Simulation summary

## subsurface interstitial P under the Si-terminated hexagonal MoSi2(10-11) surface, 1.4 P atoms/nm², most stable site up to 2.15 Å deep
rev-vdW-DF2 results
remark: a host atom moved far off its site; metastable, as a structure with a displaced host atom lies over 1 eV lower
vibrational frequency of P in the fixed host (lowest of three modes): 262 cm⁻¹
vibrational frequency of P in the fixed host (middle of three modes): 322 cm⁻¹
vibrational frequency of P in the fixed host (highest of three modes): 475 cm⁻¹